Calculated properties

compound, system, method, remark, result
solution-phase equilibrium [Sr(C2H4NO2)(H2O)7]⁺ ⇄ [Sr(C2H4NO2)(OH)(H2O)6] + H⁺ (solvent: water), "ligand, in any protonation state: glycinate", PBE0-D3(BJ)/SMD//B3LYP-D4 with no outer waters and a literature proton hydration energy, the same calculation in ωB97M-V/SMD missed its lab check; the method's mean absolute error on like measurements is 4.1 log units, pKa at 25 °C 18.4
the aqueous equilibrium [Ti(C2O4)2(H2O)3] ⇌ [Ti(C2O4)2(OH)(H2O)]⁻ + H2O + H⁺, "ligand, in any protonation state: oxalate", r2SCAN-D4/SMD//B3LYP-D4 with 12 explicit outer waters, the same calculation in ωB97M-V/SMD missed its lab check; the method's mean absolute error on like measurements is 2.6 log units, pKa at 25 °C -3.9
solution-phase equilibrium [VOF(H2O)4]⁺ ⇄ [VOF(OH)(H2O)3] + H⁺ (solvent: water), -, PBE0-D3(BJ)/SMD//B3LYP-D4 with no outer waters and a literature proton hydration energy, the same calculation in ωB97M-V/SMD missed its lab check; the method's mean absolute error on like measurements is 4.1 log units, pKa at 25 °C 5.4
H⁺ release from [Zr(C4H4O6)(H2O)6]²⁺ yielding [Zr(C4H4O6)(OH)(H2O)4]⁺ + H2O in water, "ligand, in any protonation state: L-tartrate", r2SCAN-D4/SMD//B3LYP-D4 with no outer waters and a literature proton hydration energy, the same calculation in ωB97M-V/SMD missed its lab check; the method's mean absolute error on like measurements is 4.0 log units, pKa at 25 °C -1.1
ionization equilibrium [Cr(C6H6O7)(H2O)4]⁺ ⇌ H⁺ + [Cr(C6H5O7)(H2O)3] + H2O in aqueous media, "ligand, in any protonation state: citrate", PBE0-D3(BJ)/SMD//B3LYP-D4 with 12 explicit outer waters, the same calculation in ωB97M-V/SMD missed its lab check; the method's mean absolute error on like measurements is 2.2 log units, pKa at 25 °C -1.9
solution-phase equilibrium [Fe(CH2N5)(H2O)5]⁺ ⇄ [Fe(CH2N5)(OH)(H2O)4] + H⁺ (solvent: water), "ligand, in any protonation state: 5-aminotetrazolate", ωB97M-V/SMD//B3LYP-D4 with no outer waters and a literature proton hydration energy, this method missed its lab check; the method's mean absolute error on like measurements is 4.1 log units, pKa at 25 °C 8.1; standard Gibbs energy of reaction at 25 °C 46.1 kJ/mol
ionization equilibrium [Ce(C2H6O7P2)(OH)(H2O)5]⁺ ⇌ H⁺ + [Ce(C2H5O7P2)(OH)(H2O)4] + H2O in aqueous media, "ligand, in any protonation state: 1-hydroxyethane-1,1-diphosphonate", PBE0-D3(BJ)/SMD//B3LYP-D4 with 12 explicit outer waters, the same calculation in ωB97M-V/SMD missed its lab check; the method's mean absolute error on like measurements is 2.2 log units, pKa at 25 °C -3.5
the aqueous equilibrium [Ag(C2H3O2)(H2O)2] ⇌ [Ag(C2H3O2)(OH)]⁻ + H2O + H⁺, "ligand, in any protonation state: acetate", r2SCAN-D4/SMD//B3LYP-D4 with no outer waters and a literature proton hydration energy, the same calculation in ωB97M-V/SMD missed its lab check; the method's mean absolute error on like measurements is 4.0 log units, pKa at 25 °C 9.2
solution-phase equilibrium [Sn(C2H4NO2)(H2O)2]⁺ ⇄ [Sn(C2H4NO2)(OH)(H2O)] + H⁺ (solvent: water), "ligand, in any protonation state: glycinate", ωB97M-V/C-PCM//B3LYP-D4 with no outer waters and a literature proton hydration energy, the same calculation in ωB97M-V/SMD missed its lab check, pKa at 25 °C -1.9
acid dissociation [VO(NH3)(H2O)4]²⁺ ⇌ [VO(NH3)(OH)(H2O)3]⁺ + H⁺ in water, -, r2SCAN-D4/SMD//B3LYP-D4 with no outer waters and a literature proton hydration energy, the same calculation in ωB97M-V/SMD missed its lab check; the method's mean absolute error on like measurements is 4.0 log units, pKa at 25 °C -0.8
ionization equilibrium Pb(C6H6O7)(H2O)5 ⇄ H⁺ + Pb(C6H5O7)(H2O)2⁻ + 3 H2O in aqueous medium, "ligand, in any protonation state: citrate", PBE0-D3(BJ)/SMD//B3LYP-D4 with 12 explicit outer waters, the same calculation in ωB97M-V/SMD missed its lab check; the method's mean absolute error on like measurements is 2.2 log units, pKa at 25 °C 1.4
acid dissociation [Ca(NH2OH)(H2O)7]²⁺ ⇌ [Ca(NH2OH)(OH)(H2O)6]⁺ + H⁺ in water, "ligand, in any protonation state: hydroxylamine", ωB97M-V/C-PCM//B3LYP-D4 with no outer waters and a literature proton hydration energy, the same calculation in ωB97M-V/SMD missed its lab check, pKa at 25 °C 9.3